First-principles data

We ran r2SCAN ΔSCF on a W atom (bonded to 1 O at 1.95 Å, 1 N at 2.08 Å and 6 W at 2.72 to 3.32 Å; bonded to the added N; in the electrode's outer plane that the polarization points away from) at N on O's site (1.3 Å outside the electrode's outer plane that the polarization points away from) in a stack of orthorhombic Hf0.5Zr0.5O2 between W(001) electrodes with 6.0 more O per nm² (remark: atoms' shifts narrowly missed their lab check; one small model of the interface; the stack has a lower, rebuilt form) and found that its W 4f7/2 CEBE (zero at E_F, scale calibrated to one measured line) is 31.35 eV and its W 4f XPS chemical shift from the mean line of the electrode interior in the defect-free stack is 0.37 eV.
When a W atom (in F5W; bonded to 5 F, and to 2 N of the surface) of reacted WF6 (split into F5H2NW (with NH2 from the slab, on N) and F (on Al)) on AlN(10-10) slab with each top Al terminated by a single NH2 and each top N by a single H (surface coverage 1.08 nm⁻²) is calculated with HSE06 ΔSCF on r2SCAN+rVV10 geometries (remark: its lab check passed, but had no case like this; its calibration, in a metal, may not carry over; other products may be lower; less sure, as electrons probably drifted into a level that the hole pulls down; functionals disagree widely; less sure for a transition metal in a compound), the W 4f7/2 BE (vs. E_vac of the adsorbate-free surface, one-point calibration to experiment) is 41.42 eV.
When a W atom (in F5W; bonded to 5 F, and to Al of the surface) of the adsorbed product of the step WF6 → WF5* + F* on adsorbate-free Al(111) (surface coverage 0.91 nm⁻²) is calculated with PBEsol ΔSCF on r2SCAN+rVV10 geometries (remark: its lab check passed, but had no case like this; its calibration, in a metal, may not carry over; the product may have lower forms; less sure for a transition metal in a compound), the binding energy of the W 4f7/2 photoemission line (zero at the Fermi level, calibrated using one measured line) is 32.71 eV.
We ran r2SCAN ΔSCF on r2SCAN+rVV10 geometries on a surface W atom (bonded to 2 O and 10 W, and to O of the adsorbate; 1.1 Å below the adsorbate-free surface's top heavy atom; one of 2 alike) beside reacted MoO2Cl2 (split into ClMoO2 (on W) and Cl (on W)) on W(110) with half a monolayer of O adsorbed at three-fold hollows in a (2×1) pattern (surface coverage 0.88 nm⁻²) (remark: its lab check passed, but had no case like this; other products may be lower) and found that its binding energy of the W 4f7/2 photoemission line (zero at the Fermi level, calibrated using one measured line) is 31.95 eV, its tungsten 4f7/2 core-electron binding energy shift (ΔCEBE) from the same level in the substrate is 0.56 eV, its W 4f7/2 CLS in the initial-state approximation, relative to the substrate peak is 0.69 eV and its screening component of the substrate-referenced tungsten 4f7/2 binding-energy shift is -0.13 eV.
We ran PBEsol ΔSCF on r2SCAN geometries on a W atom (bonded to 1 O at 2.16 Å, 8 W at 2.62 to 3.22 Å and 1 Al at 3.06 Å; in the electrode's outer plane) in a stack of a-Al2O3 with W(110) top and bottom electrodes (remark: atoms' shifts narrowly missed their lab check; one small model of the interface; the stack has a lower, rebuilt form) and found that its W 4f7/2 CEBE (zero at E_F, scale calibrated to one measured line) is 31.19 eV, its ΔBE (W 4f, vs. electrode-interior mean) is 0.05 eV, its initial-state (IS) term of the W 4f core-level shift (CLS) with the mean line inside the electrode set to zero is 0.17 eV and its screening part of the W 4f XPS chemical shift, measured from the mean peak position inside the electrode is -0.12 eV.
We ran PBEsol ΔSCF on r2SCAN+rVV10 geometries on a W atom (in C5O5W; bonded to 5 C, and to 4 Cu of the surface) of reacted W(CO)6 (split into C5O5W (on Cu) and CO (on Cu)) on adsorbate-free Cu(100) (surface coverage 0.99 nm⁻²) (remark: its lab check passed, but had no case like this; its calibration, in a metal, may not carry over; other products may be lower; less sure for a transition metal in a compound) and found that its binding energy of the W 4f7/2 photoemission line (zero at the Fermi level, calibrated using one measured line) is 31.28 eV.
When a W atom (in C4O4W; bonded to 4 C, and to 2 Ta of the surface) of the adsorbed product of the step W(CO)5* → W(CO)4* + CO* (earlier: W(CO)6 dissociates at its bond to CO) on bare Ta(110) (coverage 0.81 per nm²) is calculated with r2SCAN ΔSCF on r2SCAN+rVV10 geometries (remark: its lab check passed, but had no case like this; its calibration, in a metal, may not carry over; the product may have lower forms; less sure for a transition metal in a compound), the binding energy of the W 4f7/2 photoemission line (zero at the Fermi level, calibrated using one measured line) is 31.25 eV.
When a W atom (in Cl4W; bonded to 4 Cl, and to O and 2 Ru of the surface) of reacted WCl6 (split into Cl4W (on O and Ru) and 2 × Cl (on Ru)) on O(2×2)/Ru(0001) surface with hcp-site O at 1/4 ML coverage (surface coverage 0.99 nm⁻²) is calculated with r2SCAN ΔSCF on r2SCAN+rVV10 geometries (remark: its lab check passed, but had no case like this; its calibration, in a metal, may not carry over; other products may be lower; less sure for a transition metal in a compound), the binding energy of the W 4f7/2 photoemission line (zero at the Fermi level, calibrated using one measured line) is 32.88 eV.